compound  space group  system  observed  method  work function Φ [eV]
gallium-III (101) surface  I4/mmm  9.5 Å film  Ga (Cmce): work function 4.32 eV (polycrystal, photoelectric effect)  LDA  4.2
Ni4Cu3Zn  I4/mmm  (100) surface, 4.0 Å film  -  PBEsol  4.9